Simulation summary

Crystal; Space group; System; Functional; Remark; Result
4H-SiC; P6_3mc; pair made of a C interstitial and a C-on-Si antisite defect, 4H polytype, charge +1, spin 1/2, on the quasi-cubic site of Si, about Cs symmetry, nucleus: C with 4 Si at 1.88 to 1.89 Å, 4.24 Å from the atom with the most spin, mean of 2 alike; r²SCAN on HSE06 geometries; in a test radical the isotropic part was over 25% off the all-electron value; "¹³C isotropic hyperfine parameter a_iso 11.8 MHz; dipolar ¹³C hyperfine coupling constant T (A∥ = a_iso + 2T) 1.41 MHz"
C; Fd-3m; pair made of B on a lattice site and B on a lattice site, charge -1, spin 1/2, about D3d symmetry, nucleus: C with 4 C at 1.54 to 1.55 Å, 2.85 Å from the atom with the most spin, mean of 6 alike; DD-PBE0 on HSE06 geometries; -; "¹³C isotropic hyperfine parameter a_iso -1.85 MHz; dipolar ¹³C hyperfine coupling constant T (A∥ = a_iso + 2T) 0.33 MHz; integrated spin magnetization in the atom's Voronoi volume -0.001 electrons"